1. NbRuAs (F-43m), lattice parameters set to NbRuSb values: HSE06 calculated E_g^dir 2.052 eV
2. Mg5CdO6 (P2/m), on the lattice of Mg5ZnO6: M06 calculated E_g^dir 6.037 eV